iodine transfer from adsorbed MoOI₄ to the Si-terminated (101̄1) surface of hexagonal MoSi₂ to form adsorbed MoOI₃
functional: harmonic transition-state theory on RPBE//rev-vdW-DF2
remark: the surface itself rearranges; the saddle has no imaginary mode on a rigid slab; the saddle is mainly another motion than the bond's breaking; further bonds break past the saddle
log10 of the reverse rate coefficient in s⁻¹ per surface site at 300 °C, for unit coverages of the reacting species: 3.2